cubic Y₂O₃, Oᵢ defect, charge 0, C1 symmetry
functional: PBEsol at r²SCAN's lattice
d(O–O) at the defect: 1.469 Å

amorphous SiO₂ with 4.1 F atoms/nm², C atom (bonded to 3 H and C) of intact adsorbed BuNH2, coverage 0.69 per nm²
functional: HSE06 ΔSCF on r²SCAN+rVV10 geometries
remark: its lab check passed, but had no case like this; one small patch, and a learned potential made the glass; the surface is metastable, as it has a lower form
E_B(C 1s) (adsorbate-free surface E_vac = 0, calibrated to one experimental line): 290.79 eV

InGaZnO4 [P2/m], Li on Zn's site next to interstitial F, with its cations ordered, net spin 1 μB at charge -1 and 0 μB at charge -2
functional: r2SCAN meta-GGA
remark: the pair isn't bound at some charges
generalised configuration coordinate offset ΔQ between the -1 and -2 charge states: 3.48 amu^½ Å
largest single-atom relaxation between charge states -1 and -2: 0.45 Å

orthorhombic HfO₂ [Pca2₁, no. 29], Ti(Hf)–V(O) center, charge -1, spin 1/2, on the O site with 4 Hf at a mean 2.18 Å, about C1 symmetry, nucleus: Hf with 7 O at 2.03 to 2.25 Å, 3.91 Å from the atom with the most spin
functional: HSE06 hybrid DFT
remark: hardly checked against measurements for such a metal; the electron may be partly the host's own; the isotropic part lacks core polarization
¹⁷⁷Hf principal hyperfine coupling constant (smallest in magnitude): 4.78 MHz
hafnium-177 hyperfine interaction tensor eigenvalue with the middle absolute value: 4.89 MHz
principal component of A(¹⁷⁷Hf) with the largest absolute value: 5.88 MHz